Calculated properties

formula & space group & method & energy separation between the two highest valence bands [eV] \\
\hline
C$_{34}$H$_{35}$N$_{3}$O$_{2}$ & No. 1 & r2SCAN+rVV10 & 0.16 \\